Computed values

Cu4Ga3AlSe8 (P1) / r²SCAN / pressure coefficient of the band gap dE_g/dP 66.7 meV/GPa / calculated ∂E$_{g}$/∂(ln V) -4.69 eV / B 70.4 GPa